individual Mo ad-atom on Mo(110) whose topmost layer has one in four atoms replaced by Pb / transition-state theory on r2SCAN+rVV10 (remark: not checked against measurements; the adatom is metastable, as it's lower once it enters or rearranges the surface; the added element's arrangement is assumed; the prefactor is assumed, and may be tenfold off) / single-path rate of place exchange between adatom and surface atom at 25 °C 1.2e-15 s⁻¹ / single-path rate of place exchange between adatom and surface atom at 100 °C 4.4e-10 s⁻¹ / single-path rate of place exchange between adatom and surface atom at 250 °C 0.00096 s⁻¹ / single-path rate of place exchange between adatom and surface atom at 400 °C 3.1 s⁻¹
W_1 on Ir(100) / transition-state theory on PBEsol with r2SCAN+rVV10's prefactor (remark: the same calculation in r2SCAN+rVV10 missed its lab check on barriers; the prefactor is assumed, and may be tenfold off) / single-path rate of place exchange between adatom and surface atom at 25 °C 5.9e-07 s⁻¹ / single-path rate of place exchange between adatom and surface atom at 100 °C 0.0032 s⁻¹ / single-path rate of place exchange between adatom and surface atom at 250 °C 59 s⁻¹ / single-path rate of place exchange between adatom and surface atom at 400 °C 14000 s⁻¹
individual Cu ad-atom on Cu(111) whose topmost layer has one in four atoms replaced by Bi / transition-state theory on RPBE with r2SCAN+rVV10's prefactor (remark: not checked against measurements; the added element's arrangement is assumed; the prefactor is assumed, and may be tenfold off) / single-path rate of place exchange between adatom and surface atom at 25 °C 130 s⁻¹ / single-path rate of place exchange between adatom and surface atom at 100 °C 15000 s⁻¹ / single-path rate of place exchange between adatom and surface atom at 250 °C 3.3e+06 s⁻¹ / single-path rate of place exchange between adatom and surface atom at 400 °C 6.5e+07 s⁻¹
single Cu adatom on Ta(110) with Ag in a quarter of its top layer / transition-state theory on PBEsol with r2SCAN+rVV10's prefactor (remark: not checked against measurements; the added element's arrangement is assumed; the prefactor is assumed, and may be tenfold off) / single-path rate of place exchange between adatom and surface atom at 25 °C 0.00051 s⁻¹ / single-path rate of place exchange between adatom and surface atom at 100 °C 0.69 s⁻¹ / single-path rate of place exchange between adatom and surface atom at 250 °C 2500 s⁻¹ / single-path rate of place exchange between adatom and surface atom at 400 °C 240000 s⁻¹